Relaxed structures from a DFT study of Mn on In's site at the P core of the perfect 60° dislocation in InP (F-43m)

They can include metastable forms and reference structures, such as a clean host or a free molecule. Learned potentials proposed many of the starting structures, and made any amorphous part.

The defect in the dipole's cell (In287MnP288, charge -1, net moment 5 μB), relaxed in r2SCAN:
576
Lattice="19.6787 -20.5315 -0.9592 23.5939 20.5315 0.4259 0 0 16.707" pbc="T T T"
P 23.935 -3.852 -0.061
In 19.049 -2.974 -0.067
In 26.345 -2.994 -0.055
P 16.709 -3.88 0.044
P 21.715 -7.261 0.124
P 29.093 -7.194 0.137
In 24.121 -6.414 0.091
P 31.576 -3.571 0.093
P 21.515 -17.538 0.21
In 23.98 -16.667 0.203
P 24.145 -14.097 0.223
In 26.6 -13.271 0.228
P 26.649 -10.678 0.191
In 21.784 -9.822 0.2
In 29.087 -9.813 0.216
In 16.909 -6.416 0.208
In 31.519 -6.231 0.192
P 11.423 -0.637 0.231
In 16.811 -16.685 0.271
P 16.954 -14.131 0.338
In 19.351 -13.245 0.263
P 19.383 -10.689 0.261
In 14.628 -9.85 0.398
P 14.555 -7.323 0.408
In 12.065 -3.08 0.449
In 34.202 -2.897 0.409
P 12.248 -10.715 0.536
In 9.829 -6.614 0.642
P 42.137 -0.471 0.584
In 37.472 0.433 0.617
P 34.999 -0.419 0.697
P 7.414 -7.333 0.767
P 9.805 -4.129 0.802
P 38.004 2.953 0.771
In 5.357 -2.929 0.933
In 33.452 4.064 0.943
In 35.863 7.302 0.891
P 33.445 6.569 1.003
P 6.043 -0.451 1.139
In 1.32 0.462 1.105
P 31.093 3.182 1.069
In 31.02 10.685 1.108
In 8.576 0.434 1.161
P 9.271 2.907 1.187
In 28.661 7.351 1.176
P 28.622 9.874 1.208
Mn 11.775 3.607 1.291
P 11.778 6.171 1.254
P 26.314 6.42 1.303
In 14.146 7.183 1.317
P 14.209 9.814 1.255
P 21.487 9.808 1.341
In 16.639 10.661 1.324
In 23.883 10.689 1.307
P 23.952 13.245 1.346
P 16.726 13.25 1.327
In 26.346 14.15 1.298
P 16.85 2.955 1.442
In 26.447 3.875 1.356
P 19.114 6.384 1.38
In 21.514 7.244 1.368
In 19.171 14.087 1.367
P 19.401 16.651 1.435
P 26.544 16.697 1.395
In 21.86 17.542 1.439
P 14.911 -0.553 1.468
P 24.109 2.956 1.468
In 19.25 3.816 1.471
In 17.248 0.408 1.628
P 22.161 -0.467 1.722
P 29.322 -0.422 1.714
In 24.523 0.423 1.71
P 20.282 -3.853 2.042
In 22.662 -2.993 2.001
In 31.421 0.859 2.027
P 27.681 -3.808 2.069
In 15.496 -2.991 2.113
In 30.12 -2.899 2.118
P 25.377 -7.25 2.192
In 20.49 -6.403 2.206
In 27.8 -6.388 2.208
In 20.359 -16.665 2.305
P 20.528 -14.106 2.346
In 22.95 -13.24 2.311
P 22.996 -10.672 2.289
P 30.28 -10.733 2.317
In 25.421 -9.827 2.271
P 18.112 -7.279 2.295
P 32.731 -7.167 2.304
P 17.937 -17.575 2.35
In 15.811 -13.238 2.437
In 18.194 -9.825 2.353
P 15.812 -10.701 2.474
In 13.365 -6.479 2.51
In 35.202 -6.396 2.452
P 13.222 -3.963 2.517
P 35.391 -3.814 2.505
In 11.054 -9.909 2.641
In 37.908 -2.998 2.568
P 11.018 -7.404 2.712
P 38.563 -0.49 2.699
In 41.017 0.428 2.679
In 34.047 0.678 2.827
In 6.289 -6.438 2.873
In 8.778 -3.162 2.914
In 36.953 3.918 2.872
P 6.377 -3.907 3
P 34.559 3.16 3.009
P 37.017 6.444 2.964
In 32.262 7.374 3.107
P 2.444 -0.432 3.191
In 4.92 0.462 3.22
P 5.479 2.989 3.25
In 8.009 3.775 3.237
In 29.917 4.047 3.17
P 32.222 9.885 3.18
P 9.529 -0.724 3.268
P 13.119 2.866 3.308
P 8.117 6.37 3.278
P 29.871 6.555 3.25
In 10.595 7.163 3.292
In 13.004 10.734 3.324
In 27.447 10.726 3.309
In 13.552 0.317 3.422
P 15.448 6.358 3.416
In 25.113 7.278 3.395
P 17.862 9.803 3.417
P 25.07 9.827 3.389
In 20.279 10.659 3.43
P 27.485 13.262 3.373
In 22.78 14.108 3.442
P 27.648 3.008 3.45
In 15.519 3.76 3.5
In 22.892 3.836 3.543
P 22.736 6.392 3.459
In 17.861 7.222 3.457
P 20.364 13.226 3.452
P 23.008 16.665 3.52
In 25.431 17.587 3.495
P 20.516 2.963 3.577
P 18.54 -0.461 3.76
P 25.761 -0.475 3.833
In 20.909 0.42 3.774
In 28.076 0.496 3.763
P 23.934 -3.852 4.116
In 19.049 -2.974 4.109
In 26.344 -2.994 4.121
P 16.709 -3.882 4.216
P 21.715 -7.261 4.3
P 29.092 -7.196 4.314
In 24.121 -6.414 4.268
P 31.576 -3.572 4.269
P 21.517 -17.537 4.388
In 16.811 -16.685 4.448
In 23.981 -16.664 4.377
P 24.145 -14.095 4.4
In 26.598 -13.271 4.396
In 19.351 -13.245 4.439
P 19.383 -10.689 4.438
P 26.648 -10.679 4.368
In 21.784 -9.822 4.376
In 29.085 -9.815 4.389
In 16.909 -6.417 4.383
In 31.519 -6.232 4.368
P 11.427 -0.63 4.4
P 16.954 -14.131 4.515
In 14.628 -9.849 4.574
P 14.554 -7.322 4.585
In 12.068 -3.076 4.625
In 34.202 -2.897 4.586
P 12.248 -10.715 4.713
In 9.83 -6.609 4.818
P 42.138 -0.47 4.762
In 37.472 0.433 4.794
P 7.415 -7.331 4.944
P 34.999 -0.419 4.874
P 38.004 2.953 4.948
P 9.807 -4.123 4.974
In 5.36 -2.93 5.107
In 33.451 4.064 5.119
In 35.862 7.302 5.067
P 31.093 3.182 5.246
P 33.445 6.569 5.18
P 6.045 -0.449 5.314
In 8.589 0.393 5.329
In 1.32 0.462 5.282
In 31.02 10.686 5.284
P 9.225 2.902 5.356
In 11.831 3.586 5.407
P 11.776 6.245 5.422
In 28.662 7.352 5.352
P 14.209 9.818 5.43
P 28.623 9.875 5.385
In 26.447 3.876 5.533
P 26.314 6.42 5.48
In 14.186 7.194 5.486
In 21.515 7.245 5.544
P 21.487 9.808 5.517
In 16.642 10.663 5.498
In 23.884 10.689 5.484
P 23.953 13.245 5.523
P 16.726 13.251 5.503
In 19.171 14.087 5.543
In 26.347 14.15 5.474
P 14.919 -0.56 5.639
P 16.859 2.95 5.616
P 24.109 2.956 5.644
In 19.259 3.817 5.648
P 19.115 6.384 5.555
P 19.401 16.651 5.612
P 26.546 16.698 5.571
In 21.86 17.542 5.616
In 17.257 0.402 5.807
P 22.162 -0.468 5.898
P 29.322 -0.423 5.89
In 24.524 0.423 5.886
P 20.282 -3.854 6.218
P 27.68 -3.808 6.246
In 22.663 -2.993 6.178
In 31.421 0.858 6.206
In 15.501 -2.999 6.288
In 30.12 -2.9 6.295
In 25.42 -9.828 6.448
P 25.377 -7.25 6.368
In 20.49 -6.404 6.382
In 27.8 -6.389 6.385
P 17.938 -17.575 6.527
In 20.36 -16.664 6.482
P 20.528 -14.105 6.522
In 22.949 -13.239 6.488
P 22.996 -10.672 6.466
P 30.28 -10.733 6.493
In 18.194 -9.825 6.53
P 18.112 -7.279 6.472
P 32.731 -7.168 6.48
In 15.811 -13.238 6.614
In 35.202 -6.396 6.629
P 15.811 -10.7 6.651
In 13.365 -6.478 6.686
P 13.223 -3.961 6.694
P 35.39 -3.815 6.682
In 37.908 -2.998 6.745
In 11.054 -9.907 6.817
P 11.018 -7.402 6.888
P 38.563 -0.49 6.875
In 41.017 0.428 6.856
In 34.047 0.678 7.004
In 36.952 3.918 7.049
In 6.289 -6.439 7.05
In 8.779 -3.171 7.092
P 37.017 6.444 7.141
P 6.376 -3.907 7.177
P 34.559 3.16 7.185
In 29.917 4.048 7.346
In 32.262 7.375 7.284
P 2.447 -0.432 7.367
In 4.923 0.46 7.397
P 5.485 2.99 7.424
In 8.005 3.788 7.442
P 29.871 6.555 7.427
P 32.222 9.885 7.356
P 9.53 -0.731 7.453
P 8.11 6.376 7.456
In 10.58 7.17 7.498
In 13.006 10.733 7.504
In 27.447 10.726 7.486
In 13.561 0.26 7.604
P 13.139 2.838 7.561
P 27.648 3.008 7.627
P 15.451 6.362 7.598
P 22.736 6.392 7.636
In 17.871 7.224 7.635
In 25.113 7.278 7.572
P 17.862 9.804 7.594
P 25.07 9.827 7.565
In 20.28 10.66 7.607
P 20.364 13.227 7.629
P 27.484 13.262 7.55
In 22.78 14.109 7.619
In 15.554 3.771 7.673
In 22.895 3.836 7.721
P 23.01 16.665 7.696
In 25.433 17.587 7.671
P 20.518 2.962 7.755
P 18.544 -0.463 7.939
In 28.076 0.496 7.94
P 25.761 -0.475 8.01
In 20.913 0.419 7.952
P 23.935 -3.852 8.292
In 19.052 -2.977 8.287
In 26.344 -2.994 8.298
In 24.121 -6.414 8.445
P 16.711 -3.884 8.395
P 31.575 -3.573 8.446
P 26.647 -10.678 8.545
P 21.715 -7.261 8.477
P 29.093 -7.197 8.491
In 31.519 -6.233 8.545
P 21.52 -17.537 8.564
In 16.81 -16.684 8.624
In 23.985 -16.664 8.556
P 24.144 -14.096 8.577
In 26.595 -13.268 8.582
In 19.351 -13.244 8.616
P 19.383 -10.688 8.614
In 21.784 -9.821 8.553
In 29.084 -9.816 8.57
In 16.91 -6.419 8.561
P 11.424 -0.634 8.59
P 16.954 -14.13 8.691
In 14.628 -9.849 8.751
P 14.554 -7.321 8.761
In 12.065 -3.084 8.806
In 34.201 -2.898 8.763
P 12.248 -10.714 8.889
P 42.139 -0.47 8.938
In 9.83 -6.613 8.995
In 37.471 0.433 8.971
P 7.414 -7.332 9.121
P 34.998 -0.419 9.05
P 38.003 2.953 9.124
P 9.803 -4.127 9.154
In 35.862 7.303 9.244
In 5.36 -2.932 9.285
In 33.451 4.064 9.296
P 31.093 3.182 9.422
P 33.445 6.569 9.356
P 6.043 -0.449 9.493
In 8.584 0.384 9.515
In 1.322 0.462 9.459
P 9.218 2.898 9.547
In 28.662 7.352 9.529
In 31.02 10.685 9.461
In 11.805 3.597 9.635
P 11.776 6.248 9.609
P 14.209 9.818 9.609
P 28.622 9.875 9.561
In 26.448 3.875 9.71
P 19.116 6.384 9.734
P 26.314 6.42 9.657
In 14.19 7.197 9.673
In 21.517 7.245 9.722
P 21.487 9.808 9.695
In 16.643 10.663 9.677
In 23.884 10.689 9.66
P 23.953 13.245 9.699
P 16.726 13.251 9.68
In 19.172 14.087 9.72
In 26.347 14.15 9.651
P 26.546 16.698 9.748
P 14.922 -0.56 9.824
P 16.858 2.95 9.798
P 24.109 2.956 9.822
In 19.261 3.817 9.825
P 19.401 16.651 9.789
In 21.861 17.542 9.792
In 17.262 0.399 9.984
P 22.163 -0.468 10.076
P 29.322 -0.423 10.067
In 24.525 0.423 10.064
P 20.283 -3.854 10.396
P 27.681 -3.808 10.423
In 22.664 -2.994 10.355
In 31.421 0.858 10.38
P 25.377 -7.25 10.545
In 15.502 -3.005 10.466
In 30.12 -2.9 10.472
P 22.996 -10.671 10.643
In 25.42 -9.827 10.627
P 18.112 -7.279 10.65
In 20.491 -6.404 10.56
In 27.8 -6.389 10.563
P 17.937 -17.575 10.703
In 20.359 -16.664 10.657
P 20.528 -14.105 10.699
In 22.949 -13.239 10.667
P 30.28 -10.734 10.672
In 18.194 -9.825 10.707
P 32.731 -7.168 10.658
In 15.811 -13.238 10.79
P 15.812 -10.701 10.827
In 35.202 -6.396 10.807
In 13.365 -6.48 10.864
P 13.222 -3.962 10.874
P 35.39 -3.815 10.859
In 37.909 -2.998 10.922
In 11.054 -9.908 10.994
In 41.017 0.428 11.032
P 11.018 -7.402 11.066
P 38.563 -0.49 11.052
In 6.288 -6.44 11.228
In 34.047 0.678 11.18
In 36.952 3.918 11.226
In 8.777 -3.173 11.273
P 37.016 6.444 11.317
P 6.374 -3.908 11.355
P 34.559 3.16 11.362
P 2.448 -0.432 11.544
In 29.918 4.047 11.524
In 32.262 7.374 11.461
P 32.222 9.885 11.533
P 9.525 -0.733 11.638
In 4.924 0.46 11.58
P 5.485 2.99 11.604
In 8.005 3.787 11.643
P 8.111 6.375 11.637
P 29.871 6.555 11.604
In 10.58 7.17 11.696
In 25.113 7.277 11.749
P 25.07 9.827 11.742
In 13.006 10.734 11.685
In 27.447 10.725 11.663
P 27.483 13.261 11.727
In 13.564 0.26 11.792
P 13.137 2.838 11.755
P 27.648 3.008 11.804
P 15.451 6.363 11.78
P 22.736 6.392 11.813
In 17.87 7.225 11.815
P 17.862 9.804 11.772
In 20.28 10.66 11.784
P 20.364 13.227 11.806
In 22.78 14.109 11.796
In 25.433 17.587 11.848
P 20.517 2.963 11.934
In 15.552 3.771 11.858
In 22.894 3.836 11.898
P 23.009 16.665 11.873
P 18.542 -0.462 12.117
In 20.913 0.42 12.129
In 28.077 0.496 12.117
P 25.761 -0.475 12.187
P 23.935 -3.852 12.47
In 19.051 -2.977 12.464
In 26.345 -2.994 12.475
In 24.121 -6.414 12.622
P 16.711 -3.883 12.574
P 31.576 -3.572 12.623
P 21.516 -17.537 12.739
In 23.979 -16.664 12.734
P 26.648 -10.678 12.722
In 21.784 -9.822 12.731
P 21.715 -7.261 12.655
P 29.093 -7.196 12.668
In 16.91 -6.419 12.738
In 31.519 -6.232 12.723
In 16.811 -16.685 12.8
P 24.145 -14.095 12.754
In 26.599 -13.27 12.768
In 19.351 -13.245 12.793
P 19.383 -10.688 12.791
In 29.085 -9.815 12.751
P 11.422 -0.634 12.768
P 16.954 -14.131 12.868
In 14.629 -9.851 12.927
P 14.555 -7.324 12.937
In 34.202 -2.897 12.94
In 12.062 -3.084 12.986
P 12.248 -10.715 13.066
P 42.138 -0.47 13.114
In 37.471 0.433 13.147
In 9.829 -6.613 13.173
P 34.999 -0.419 13.227
P 7.413 -7.333 13.298
P 9.801 -4.127 13.335
P 38.004 2.953 13.301
In 35.862 7.302 13.421
In 5.359 -2.93 13.464
In 33.452 4.064 13.473
P 33.445 6.569 13.533
In 1.32 0.462 13.635
P 31.094 3.182 13.599
In 31.02 10.685 13.638
P 6.046 -0.45 13.672
In 8.591 0.392 13.703
P 9.225 2.901 13.736
In 28.662 7.352 13.706
P 28.622 9.875 13.738
P 11.776 6.243 13.796
P 26.314 6.42 13.833
P 14.209 9.819 13.788
In 23.883 10.689 13.837
In 26.347 14.15 13.829
In 11.832 3.584 13.867
In 26.447 3.875 13.887
P 19.114 6.385 13.913
In 14.185 7.195 13.858
In 21.515 7.245 13.899
P 21.487 9.808 13.872
In 16.642 10.663 13.856
P 23.952 13.245 13.876
P 16.726 13.251 13.857
In 19.172 14.087 13.898
P 26.545 16.698 13.925
P 14.916 -0.556 14.01
P 16.855 2.954 13.98
P 24.109 2.956 13.998
In 19.257 3.818 14.003
P 19.401 16.651 13.966
In 21.86 17.542 13.969
P 29.322 -0.422 14.244
In 17.255 0.404 14.16
In 24.524 0.423 14.241
P 22.162 -0.467 14.253
In 22.663 -2.993 14.532
P 20.282 -3.854 14.573
P 27.681 -3.808 14.6
In 15.499 -2.999 14.645
In 30.121 -2.899 14.649
In 31.421 0.858 14.559
P 25.378 -7.25 14.722
In 20.491 -6.404 14.737
In 27.8 -6.388 14.739
In 20.359 -16.664 14.834
In 22.95 -13.24 14.843
P 22.996 -10.672 14.82
P 30.28 -10.735 14.848
In 25.421 -9.827 14.804
P 18.112 -7.279 14.827
P 32.731 -7.167 14.834
P 17.937 -17.575 14.88
P 20.528 -14.106 14.875
In 18.194 -9.825 14.884
In 15.811 -13.238 14.967
P 15.812 -10.701 15.004
In 13.366 -6.483 15.04
In 35.202 -6.396 14.983
P 13.224 -3.967 15.049
P 35.391 -3.814 15.036
In 37.909 -2.998 15.099
In 11.054 -9.909 15.171
P 11.018 -7.404 15.243
P 38.563 -0.49 15.228
In 41.017 0.428 15.209
In 6.287 -6.441 15.405
In 34.048 0.678 15.357
In 36.953 3.918 15.402
P 6.372 -3.91 15.533
In 8.773 -3.17 15.453
P 34.559 3.16 15.539
P 37.017 6.444 15.494
In 32.262 7.374 15.638
P 2.445 -0.432 15.72
In 29.918 4.047 15.7
P 32.222 9.885 15.71
P 9.517 -0.734 15.826
In 4.92 0.461 15.755
P 5.478 2.989 15.777
In 8.005 3.776 15.842
P 8.117 6.371 15.813
P 29.871 6.555 15.781
In 27.446 10.725 15.839
In 10.596 7.162 15.9
In 25.113 7.277 15.926
P 17.862 9.803 15.948
P 25.07 9.827 15.919
In 13.003 10.734 15.864
P 27.483 13.261 15.904
In 13.545 0.313 15.959
P 13.099 2.865 16.016
P 27.648 3.008 15.981
In 15.508 3.76 16.029
P 15.447 6.359 15.96
P 22.736 6.392 15.99
In 17.861 7.222 15.992
In 20.279 10.659 15.961
P 20.364 13.226 15.983
In 22.78 14.109 15.973
P 23.008 16.665 16.05
In 25.431 17.587 16.025
P 20.516 2.964 16.11
In 22.892 3.836 16.074
P 18.54 -0.46 16.293
In 20.909 0.421 16.305
In 28.076 0.496 16.294
P 25.761 -0.475 16.364
